## BiPO4 (I41/a)
r2SCAN+rVV10 results
formation energy: -2.1 eV per atom
experiment: BiPO4 (monoclinic, P21/c): formation enthalpy = -1173 kJ/mol

## C15 ZrV2 (Fd-3m)
r²SCAN results
formation energy: 0.1 eV per atom

## trigonal CaBr₂ (P3̄m1, No. 164)
r2SCAN+rVV10 results
formation energy: -2.3 eV per atom
experiment: CaBr2 (Pnnm): formation enthalpy = -682.8 kJ/mol

## trigonal InBi₂NaO₆ (P3, No. 143)
r²SCAN results
formation energy: -1.4 eV per atom